wurtzite AlN (P63mc), Be on Al's site next to Si on Al's site, charge +1, spin 1/2, about Cs symmetry, nucleus: Al with 4 N at 1.87 to 1.89 Å, 1.89 Å from the atom with the most spin
functional: DD-PBE0 on HSE06 geometries
remark: the isotropic part lacks core polarization
isotropic hyperfine parameter a for ²⁷Al: -27.3 MHz
²⁷Al anisotropic hyperfine constant b (A∥ = a + 2b): 1.20 MHz